Calculated properties

formula & symmetry & system & method & density of states within about 0.2 eV of the Fermi energy [states/eV per atom] \\
\hline
hcp Ru & P63/mmc & (0001) surface, 17.2 Å film & PBEsol+SOC & 1.020 \\